Computed values

crystal & symmetry & case & functional & surface energy [J/m²] \\
\hline
B$_{4}$AsP$_{3}$ & P6$_{3}$mc, #186 & (10$\bar{1}$0) facet & r2SCAN+rVV10 & 1.6 \\
alpha-LiSiON & - & (0 1 0) facet & r²SCAN & 0.7 \\